Calculated properties

## alpha-quartz-type FePO₄ (#152), ion: H, by: interstitial, directions: 3
a learned potential (on structures that it relaxed and DFT didn't) results
3D migration barrier of interstitial H (machine-learning potential): 0.29 eV

## orthorhombic ZnGeN₂, (110) face
r2SCAN results
E_surf: 1.8 J/m2

## NbAlB₄ (#191)
r2SCAN results
volume: 9 A^3/atom

## CaLa₂S₄ (#122), (112) face
r2SCAN results
E_surf: 0.7 J/m2